Computed values

orthorhombic Ag<sub>2</sub>BaMg<sub>10</sub> (Fmmm, #69) / r2SCAN / optical dielectric constant (real part, 633 nm): -21 / absorptive part ε<sub>2</sub> of the complex permittivity for 633 nm light: 15